DFT results

Q: What does r²SCAN+rVV10 give for GdSbI6 (C2)?
A: The energy of formation is -1.0 eV per atom.

Task: estimate the DFT-HSE06 result for rhombohedral ZnAlSbTe (R3m).
Answer: net moment 0.0 μB per atom

Task: estimate the an optimally tuned hybrid (PBE-based) result for orthorhombic Hg2ZnS3 (Cmc21).
Answer: tuned share of exact exchange at short range 24.9 % and spread of the Wannier function that it's tuned on 2.28 Å²

Task: estimate the DFT-r2SCAN result for hexagonal GdInO3 (P63cm).
Answer: density 7.38 g/cm³, energy above competing phases -5 meV/atom and cohesive energy 5.77 eV/atom

Task: estimate the DFT-r2SCAN result for the rhombohedral Mn2Pd4InSb (11-20) surface (R-3m).
Answer: surface energy 1.0 J/m²

Task: estimate the DFT-r2SCAN result for monoclinic HfZrO4 (P21/c).
Answer: electronic permittivity by r2SCAN 4.70

Q: What does r²SCAN+rVV10 give for monoclinic FeGa15Si8Te8 (C2)?
A: The energy of formation is -0.1 eV per atom.

Task: estimate the DFT-r2SCAN result for a F interstitial (F_i) in monoclinic Pt3Si (remark: with the framework broken).
Answer: binding energy of one added F atom 0.22 eV

Q: What does DFT-r2SCAN give for the (121) surface of NdInO3 (Pnma)?
A: The surface energy is 1.2 J/m².

Q: What does DFT-r2SCAN give for SrAg2SiS4 (I222)?
A: The energy of formation is -1.0 eV per atom.

Task: estimate the DFT-HSE06 result for scheelite ZrGeO4.
Answer: theoretical least direct gap 5.93 eV

Task: estimate the DFT-PBEsol result for Ti3Pd5 (P4/mmm).
Answer: bulk modulus 184 GPa

Task: estimate the DFT-r2SCAN result for RbAg4Sb2 (R-3m) (no spin).
Answer: volume 26 Å³ per atom

Task: estimate the DFT-r2SCAN result for rhombohedral La6TeO12 (R-3).
Answer: density 6.23 g/cm³, energy above competing phases -34 meV/atom and cohesive energy 6.43 eV/atom

Q: What does DFT (LDA) give for rhombohedral CdAlAsSe (R3m)?
A: The density is 5.00 g/cm³ and the energy above competing phases is 1 meV/atom.

Q: What does DFT-r2SCAN give for the cubic Cu2MnSn (211) surface (Fm-3m)?
A: The surface energy is 1.0 J/m².